When an O atom (bonded to 3 Ga and 1 Zn at 1.89 to 2.12 Å) in amorphous InGaZnO4 (cooled at 270 K/ps) (defect-free, quenched sample 8) is calculated with r2SCAN with semicore states (remark: such values missed their lab check; a learned potential made the glass), the ¹⁷O quadrupolar coupling constant C_Q is 3.12 MHz.